ordered CaAuGa1.5Al0.5 [Cm, monoclinic], external pressure of 8 GPa by SevenNet-0 (machine-learned potential) → volume 18.5 Å³/atom